Computed values

Sc2MgRh5Si2 [P4/mbm] by r2SCAN meta-GGA → width of the hyperbolic region 0.00 eV, mean interband ε″ (800–2500 nm) 38